At the optB88-vdW//rev-vdW-DF2 level, a PdAl(110) slab (P2_13) (outer planes as cut: Pd/AlPd/Al/Al at depths of 0.0/0.7/1.4/1.8 Å) (remark: not checked against measurements) shows a specific surface energy of 1.79 J/m².
At the PBEsol on r2SCAN+rVV10 geometries level, a substrate-free Hf0.5Zr0.5O2 film 12 cation layers thick, cut parallel to the (110) plane of the tetragonal P42/nmc crystal (bare slab with cations ordered in alternating Hf and Zr planes, Miller indices for a 3.6 × 3.6 × 5.2 Å cell) (remark: not checked against measurements; it may have no barrier to the lower form; only metastable) shows a specific surface energy (mean of both faces) of 1.65 J/m², a relative energy with the bulk monoclinic (P21/c) phase set to zero of 331.0 meV per cation and an abs(E_vac(top face) − E_vac(bottom face)) of 0.18 eV.
According to r2SCAN+rVV10, a free-standing (110) film of 13 cation layers cut from anatase (I41/amd) TiO2 (bare) (remark: not checked against measurements) has a specific surface energy (mean of both faces) of 1.52 J/m² and an abs(E_vac(top face) − E_vac(bottom face)) of 0.01 eV.
At the PBEsol on r2SCAN+rVV10 geometries level, a substrate-free HfO2 film 6 cation layers thick, cut parallel to the (110) plane of the tetragonal P42/nmc crystal (indexed with a = 3.6 Å, b = 3.6 Å, c = 5.2 Å, coverage of 2 HCl per 26 Å² on each surface) (remark: not checked against measurements; it may have no barrier to the lower form; only metastable) shows a specific surface energy (mean of both faces, relative to the crystal and free HCl at 0 K) of -0.01 J/m² and a relative energy ΔE taking the bulk m-phase (P21/c) and isolated HCl at 0 K as zero of 133.4 meV per cation.
When Mo (Im-3m) is measured, the mean surface energy is 1.96 J/m² (solid at melting point). At the LDA on rescaled PBEsol geometries level, the (750) surface of Mo (Im-3m) (unreconstructed, vicinal to (110)) (remark: not checked against measurements) shows a specific surface energy of 3.45 J/m².
According to r2SCAN+rVV10//rev-vdW-DF2, a nickel disilicide(110) slab (Fm-3m) (remark: not checked against measurements) has a specific surface energy of 1.50 J/m².
At the r2SCAN on r2SCAN+rVV10 geometries level, a free-standing (0001) film of 5 cation layers cut from layered hexagonal (P63/mmc) AlN (Miller indices referred to a 3.3 × 3.3 × 4.1 Å cell, clean surface) (remark: not checked against measurements) shows a specific surface energy (mean of both faces) of 0.96 J/m², an E − E_bulk(wurtzite, P63mc) of 446.9 meV per cation, an energy of the crystal that it was cut from relative to the bulk wurtzite (P63mc) phase of 221.8 meV per cation and an abs(E_vac(top face) − E_vac(bottom face)) of 0.00 eV.
At the LDA on r2SCAN+rVV10 geometries level, a substrate-free ZrO2 film 8 cation layers thick, cut parallel to the (112) plane of the tetragonal P42/nmc crystal (indexed with a = 3.6 Å, b = 3.6 Å, c = 5.2 Å, coverage of 1 HCl per 37 Å² on each surface) (remark: not checked against measurements; it may have no barrier to the lower form; only metastable) shows a specific surface energy (mean of both faces, relative to the crystal and free HCl at 0 K) of 0.70 J/m², a relative energy ΔE taking the bulk m-phase (P21/c) and isolated HCl at 0 K as zero of 256.5 meV per cation and a total-energy change on adsorption per HCl added to the pristine slab (negative if stabilizing) of -2.534 eV.
According to optB88-vdW//rev-vdW-DF2, a Ni2Al3(0001) slab (P-3m1) (outer planes as cut: Ni/Al/Al/Ni at depths of 0.0/1.0/2.4/3.5 Å, axes: 4.0 × 4.0 × 4.9 Å) (remark: not checked against measurements) has a specific surface energy (at mid-range chemical potentials) of 2.88 J/m².
At the RPBE//rev-vdW-DF2 level, the (011) surface of ZrSi2 (Cmcm) (outer planes as cut: Zr/Si2/Zr/Si at depths of 0.0/0.5/1.0/1.2 Å, axes: 3.7 × 14.8 × 3.7 Å) (remark: not checked against measurements) shows a specific surface energy (at mid-range chemical potentials) of 1.58 J/m².
At the optB88-vdW//rev-vdW-DF2 level, the (211) surface of Mo3Si (Pm-3n) (outer planes as cut: Mo2/Mo2/Mo2Si2/Mo2 at depths of 0.0/1.0/1.5/2.0 Å) (remark: not checked against measurements) shows a specific surface energy (at mid-range chemical potentials) of 3.14 J/m².
According to RPBE on rescaled PBEsol geometries, the (3 -1 1) surface of RuAl (Pm-3m) (unreconstructed, vicinal to Al-ended (100), third lowest-energy edge termination in PBEsol at midway chemical potentials, whose least coordinated atom is Al with 7 neighbours, with 1 fewer Al atom per period than the crystal and its terraces would have) (remark: not checked against measurements) has a specific surface energy (chemical potentials midway between the pure elements' limits) of 2.09 J/m².
At the optB88-vdW//rev-vdW-DF2 level, a cobalt monosilicide(301) slab (P2_13) (outer planes as cut: Co/Co/Co/Co at depths of 0.0/0.2/0.3/0.5 Å) (remark: not checked against measurements) shows a specific surface energy (at mid-range chemical potentials) of 2.72 J/m².
At the rev-vdW-DF2 level, the (101) surface of Al3Ta (I4/mmm) (outer planes as cut: Al/Ta/Al/Al at depths of 0.0/0.9/1.8/2.6 Å, axes: 3.8 × 3.8 × 8.6 Å) (remark: not checked against measurements) shows a specific surface energy (at mid-range chemical potentials) of 2.51 J/m², a specific surface energy (Al-poor limit) of 2.43 J/m² and a specific surface energy (Al-rich limit) of 2.59 J/m².
At the r2SCAN+rVV10//rev-vdW-DF2 level, a niobium disilicide(11-20) slab (P6_422) (outer planes as cut: Si2/Nb2Si2/NbSi2/Si2 at depths of 0.0/0.1/1.3/2.4 Å) (remark: not checked against measurements) shows a specific surface energy of 2.33 J/m².
According to r2SCAN+rVV10//rev-vdW-DF2, the (021) surface of ScSi (Cmcm) (outer planes as cut: Si/Si/Sc/Sc at depths of 0.0/0.5/1.6/1.8 Å, axes: 4.0 × 9.9 × 3.7 Å) (remark: not checked against measurements) has a specific surface energy (at mid-range chemical potentials) of 2.31 J/m².